DFT results

formula & symmetry & case & method & remark & result \\
\hline
In3 La2 S2 Se4 Y1 & #2 & - & SOGGA & doubtful: it includes the strain energy of another functional's geometry & formation energy from the elements -1.27 eV per atom \\
As1 Cr2 & #129 & (100)-oriented surface, 10.5 Å film & MS0 & doubtful & net spin moment 0.66 μB per atom \\
Ba1 Ga3 Ni1 & #107 & (100)-oriented surface, 6.6 Å film & HSE06 hybrid DFT & - & theoretical band gap 0.00 eV \\
ordered In$_{0.5}$Ga$_{0.5}$S$_{0.5}$Se$_{0.5}$ & #8 & two-dimensional structure, 1 layer & PET-OMat-S+D3(BJ) (machine-learned potential) & - & formation energy from the elements -0.43 eV per atom \\
Mo1 Pt4 Si6 V1 & #6 & neutral nitrogen interstitial defect, 24-atom cell & r2SCAN meta-GGA & - & DOS near E$_F$ (about ±0.4 eV) 0.205 states/eV per atom; spin polarization around the Fermi energy 6.03 %; cell spin magnetic moment 0.753 μB; maximum spin magnetic moment on a single atom 0.554 μB \\
MnFeCoPt & P4mm & - & PET-OMat-S (machine-learned potential) & - & Voigt–Reuss–Hill shear modulus 60.27 GPa; Young's modulus (Voigt–Reuss–Hill average) 160.2 GPa; single-crystal elastic constant C11 232.2 GPa; single-crystal elastic constant C12 77.94 GPa; single-crystal elastic constant C13 152.2 GPa; single-crystal elastic constant C33 190.6 GPa \\
F6 Hg2 Tl1 W1 & #71 & - & GGA-PBEsol & - & V/N 22.0 Å^3/atom \\
Ba3 O9 W2 & #166 & barium-site cesium (site 2 of 2), 1 in 6 & r2SCANh & - & theoretical widest band gap in the vicinity of the Fermi level 3.376 eV; theoretical E$_{LUMO}$ − E$_{HOMO}$ 0.000 eV; cell spin magnetic moment 1 μB; maximum spin magnetic moment on a single atom 0.292 μB \\
Ge2 Pd6 S1 & #189 & (10$\bar{1}$0)-oriented surface, 17.9 Å film & HSE12s & - & theoretical band gap 0.00 eV \\
Ge1 Mn1 Ni1 & #62 & (001)-oriented surface, 14.0 Å film & GGA-PBEsol & - & work function Φ 4.44 eV \\
C1 La1 N2 O2 Y1 & #156 & neutral oxygen monovacancy (next to 1 La and 3 Y), 28-atom cell & r2SCAN meta-GGA & - & average outward movement of the atoms coordinating the defect site 0.051 Å; largest atomic shift in the host crystal 0.074 Å \\
anti-rutile dititanium nitride & - & - & PBEsol+DMFT & - & largest local d moment surviving at long times in the paramagnet 0.049 μB; maximum equal-time d-shell moment 1.562 μB; m*/m$_{band}$ 1.189 \\
Pt4 Se8 Te2 Ti1 & #156 & neutral platinum monovacancy (site 1 of 4), 45-atom cell & rVV10 & - & average outward movement of the atoms coordinating the defect site -0.004 Å; largest atomic shift in the host crystal 0.175 Å \\
TlCr5Se8 & C2/m & neutral Se-on-Cr antisite (site 1 of 3), 28-atom cell, from the pure elements & MACE-MPA-0 (machine-learned potential) & - & E$_f$ 2.43 eV \\
Bi2 Ga2 Sn1 & #139 & - & GGA-PBEsol & - & DOS near E$_F$ (about ±0.2 eV) 0.450 states/eV per atom \\
Ir2 Mn1 Te6 & #12 & (010)-oriented surface, 7.9 Å film & HSE06 hybrid DFT & - & net spin moment 0.45 μB per atom \\
Fe1 Hf3 Pt12 & #123 & neutral iron antisite on the hafnium site (site 1 of 2), 32-atom cell, from the pure elements & SevenNet-l3i5 (machine-learned potential) & - & E$_f$ 3.58 eV \\
ordered Sn$_{0.125}$Ge$_{0.875}$Se & #6 & neutral germanium monovacancy (site 1 of 7), 32-atom cell, from the pure elements & PET-MAD-S 1.6 (machine-learned potential) & doubtful: it includes the strain energy of another functional's geometry & E$_f$ 1.24 eV \\
B1 O3 Rh1 & #167 & rhodium-site platinum, 1 in 8 & HSE06 hybrid DFT & doubtful: it includes the strain energy of another functional's geometry & substitutional energy 2.82 eV \\
N4 Ti1 V1 Zr2 & #160 & vanadium-site nickel, 1 in 4 & DFT-LDA & doubtful: it includes the strain energy of another functional's geometry & substitutional energy 3.15 eV \\
SrPtIn & P-62m & (10-10) surface, 13.1 Å film & GGA-PBEsol & doubtful & DOS near E$_F$ (about ±0.2 eV) 0.546 states/eV per atom \\
Ge1 Hf1 Rh1 & #189 & (10$\bar{1}$0)-oriented surface, 5.7 Å film & r2SCAN+SOC & - & DOS near E$_F$ (about ±0.2 eV) 0.650 states/eV per atom \\
ordered Sn$_{0.5}$Si$_{2.5}$N$_4$ & #216 & - & HSE06 hybrid DFT & - & theoretical band gap 4.73 eV \\
BaAu3Si & P4/nmm & - & SOGGA & - & DOS near E$_F$ (about ±0.4 eV) 0.429 states/eV per atom \\
TaNbMoMn & P4mm & - & PET-OMat-S (machine-learned potential) & - & single-crystal elastic constant C44 53.48 GPa; Hill-averaged Poisson ratio 0.349; longitudinal wave velocity of the polycrystalline aggregate 5.297 km/s; transverse wave speed c$_T$ in a polycrystalline solid 2.552 km/s; θ$_D$^el 340.9 K \\
Cu1 Si2 Zr1 & #129 & - & PET-OMAD-S (machine-learned potential) & - & V/N 15.1 Å^3/atom \\
Ti3Ir2CuGaAl2 & Amm2 & - & r2SCAN meta-GGA & - & DOS near E$_F$ (about ±0.4 eV) 0.476 states/eV per atom \\
ordered Hf$_{0.5}$Zr$_{0.5}$O$_2$ & #109 & neutral hafnium monovacancy, 48-atom cell & DFT-LDA & doubtful: the moment doesn't fit the electron count, so bands are partly filled on this k-mesh & cell spin magnetic moment 3.072 μB; maximum spin magnetic moment on a single atom 0.569 μB \\
Cu2 Pt6 Zn1 & #69 & - & v2-sregTM & - & DOS near E$_F$ (about ±0.4 eV) 0.868 states/eV per atom \\
Ti5Rh & P4/mmm & Mn substituting for Ti (next to 1 Rh and 12 Ti), 1 in 20 & r2SCAN meta-GGA & - & substitutional energy 0.02 eV \\
Sc5 Si1 Te5 & #2 & - & HSE03 & - & DOS near E$_F$ (about ±0.4 eV) 0.264 states/eV per atom \\
Ge2 K2 O7 Pb2 & #147 & - & SOGGA & - & theoretical widest band gap in the vicinity of the Fermi level 2.945 eV; theoretical E$_{LUMO}$ − E$_{HOMO}$ 2.945 eV \\